| crystal | symmetry | theory | remark | result | experimental value |
|---|---|---|---|---|---|
| tetragonal CdZnSi2As4 | I-4 | HSE06 | - | clamped-ion dielectric permittivity ε(∞) 10.5; RI 3.24; optical anisotropy Δn 0.013; optical reflectivity at photon energies below Eg 0.279; electronic polarizability αe 32.9 Å³ per formula unit | - |
| orthorhombic Al5P3Se3 | Pmm2 | HSE06 | - | clamped-ion dielectric permittivity ε(∞) 6.28; RI 2.51; optical anisotropy Δn 0.008; optical reflectivity at photon energies below Eg 0.185; electronic polarizability αe 37.8 Å³ per formula unit | - |
| tetragonal Mg6ZnVO8 | P4/mmm | r2SCAN+U and HSE06 | - | clamped-ion dielectric permittivity ε(∞) 3.38; ionic dielectric constant 7.52; RI 1.84; optical anisotropy Δn 0.026; optical reflectivity at photon energies below Eg 0.087; electronic polarizability αe 16.0 Å³ per formula unit | - |
| rhombohedral Rb3Cr(OH)6 | R-3c | r2SCAN+U and HSE06 | has imaginary modes | clamped-ion dielectric permittivity ε(∞) 2.51; RI 1.58; optical anisotropy Δn 0.034; optical reflectivity at photon energies below Eg 0.051; electronic polarizability αe 16.2 Å³ per formula unit; highest polar longitudinal optical phonon frequency 3786 1/cm | - |
| tetragonal Cs2PdH4 | P4_2/mnm | HSE06 | - | clamped-ion dielectric permittivity ε(∞) 2.78; RI 1.67; optical anisotropy Δn 0.015; optical reflectivity at photon energies below Eg 0.063; electronic polarizability αe 14.7 Å³ per formula unit | - |
| ScAlO3 perovskite | - | HSE06 | - | clamped-ion dielectric permittivity ε(∞) 3.88; RI 1.97; optical anisotropy Δn 0.046; optical reflectivity at photon energies below Eg 0.106; electronic polarizability αe 5.42 Å³ per formula unit | - |
| rhombohedral Sr3(AsO4)2 | R-3m | HSE06 | - | clamped-ion dielectric permittivity ε(∞) 3.06; RI 1.75; optical anisotropy Δn 0.018; optical reflectivity at photon energies below Eg 0.074; electronic polarizability αe 17.6 Å³ per formula unit | - |
| orthorhombic AgBiSnS4 | Imma | HSE06 | - | clamped-ion dielectric permittivity ε(∞) 8.05; RI 2.84; optical anisotropy Δn 0.100; optical reflectivity at photon energies below Eg 0.229; electronic polarizability αe 28.4 Å³ per formula unit | - |
| CaCd2Sb2 | P-3m1 | r2SCAN and r2SCAN+rVV10 | - | clamped-ion dielectric permittivity ε(∞) 13.4; ionic dielectric constant 8.55; RI 3.66; optical anisotropy Δn 0.160; optical reflectivity at photon energies below Eg 0.326; electronic polarizability αe 27.3 Å³ per formula unit | - |
| O'3-NaNiO2 | C2/m | HSE06 | - | clamped-ion dielectric permittivity ε(∞) 5.02; RI 2.24; optical anisotropy Δn 0.837; optical reflectivity at photon energies below Eg 0.147; electronic polarizability αe 5.38 Å³ per formula unit | - |
| rhombohedral Zn3FeInO6 | R3m | r2SCAN+U and HSE06 | - | clamped-ion dielectric permittivity ε(∞) 4.10; ionic dielectric constant 6.52; RI 2.02; optical anisotropy Δn 0.001; optical reflectivity at photon energies below Eg 0.115; electronic polarizability αe 15.9 Å³ per formula unit | - |
| forsterite (Mg2SiO4) | Pnma | HSE06 | - | clamped-ion dielectric permittivity ε(∞) 2.68; RI 1.64; optical anisotropy Δn 0.032; optical reflectivity at photon energies below Eg 0.059; electronic polarizability αe 6.21 Å³ per formula unit | refractive index 1.65 (orthorhombic, at 589 nm), size of the birefringence 0.035 (forsterite, at 589 nm) |
| monoclinic Y2Ag3BiS6 | C2/m | r2SCAN | - | clamped-ion dielectric permittivity ε(∞) 8.95; ionic dielectric constant 27.2; RI 2.99; optical anisotropy Δn 0.256; optical reflectivity at photon energies below Eg 0.249; electronic polarizability αe 45.2 Å³ per formula unit | - |
| cubic CaPbF6 | Fm-3m | r2SCAN | has imaginary modes | clamped-ion dielectric permittivity ε(∞) 1.97; RI 1.40; optical anisotropy Δn 0.000; optical reflectivity at photon energies below Eg 0.028; electronic polarizability αe 9.37 Å³ per formula unit; highest polar longitudinal optical phonon frequency 584 1/cm | - |
| monoclinic AgPdSn2F11 | C2/m | r2SCAN and HSE06 | has imaginary modes | clamped-ion dielectric permittivity ε(∞) 2.40; RI 1.55; optical anisotropy Δn 0.021; optical reflectivity at photon energies below Eg 0.046; electronic polarizability αe 17.1 Å³ per formula unit; highest polar longitudinal optical phonon frequency 664 1/cm | - |
| Ge2SiS4 | P21/c | r2SCAN and r2SCAN+rVV10 | - | clamped-ion dielectric permittivity ε(∞) 6.22; ionic dielectric constant 5.44; RI 2.49; optical anisotropy Δn 0.154; optical reflectivity at photon energies below Eg 0.183; electronic polarizability αe 24.7 Å³ per formula unit | - |
| monoclinic AgSeO4 | C2/c | r2SCAN and HSE06 | - | clamped-ion dielectric permittivity ε(∞) 3.73; ionic dielectric constant 2.65; RI 1.93; optical anisotropy Δn 0.320; optical reflectivity at photon energies below Eg 0.101; electronic polarizability αe 10.6 Å³ per formula unit | - |
| rhombohedral CdZnTeSe | R3m | HSE06 | - | clamped-ion dielectric permittivity ε(∞) 6.66; RI 2.58; optical anisotropy Δn 0.005; optical reflectivity at photon energies below Eg 0.195; electronic polarizability αe 17.6 Å³ per formula unit | - |
| monoclinic K3La(PO4)2 | P2_1/m | HSE06 | - | clamped-ion dielectric permittivity ε(∞) 2.66; RI 1.63; optical anisotropy Δn 0.040; optical reflectivity at photon energies below Eg 0.057; electronic polarizability αe 17.4 Å³ per formula unit | - |
| tetragonal Li3UO4 | I4/mmm | HSE06 | - | clamped-ion dielectric permittivity ε(∞) 3.79; RI 1.95; optical anisotropy Δn 0.014; optical reflectivity at photon energies below Eg 0.103; electronic polarizability αe 9.63 Å³ per formula unit | - |
| monoclinic CaLaFeMoO6 | Pc | HSE06 | - | clamped-ion dielectric permittivity ε(∞) 6.64; RI 2.58; optical anisotropy Δn 0.163; optical reflectivity at photon energies below Eg 0.194; electronic polarizability αe 19.0 Å³ per formula unit | - |
| SrFe2O4 | P21/c | HSE06 | - | clamped-ion dielectric permittivity ε(∞) 3.89; RI 1.97; optical anisotropy Δn 0.062; optical reflectivity at photon energies below Eg 0.107; electronic polarizability αe 11.8 Å³ per formula unit | - |
| monoclinic CsNb(PO4)2 | C2/m | r2SCAN | - | clamped-ion dielectric permittivity ε(∞) 2.98; ionic dielectric constant 6.91; RI 1.73; optical anisotropy Δn 0.130; optical reflectivity at photon energies below Eg 0.071; electronic polarizability αe 19.3 Å³ per formula unit | - |
| Sr2WO5 | C2/c | r2SCAN | has imaginary modes | clamped-ion dielectric permittivity ε(∞) 4.12; RI 2.03; optical anisotropy Δn 0.080; optical reflectivity at photon energies below Eg 0.115; electronic polarizability αe 14.3 Å³ per formula unit; highest polar longitudinal optical phonon frequency 760 1/cm | - |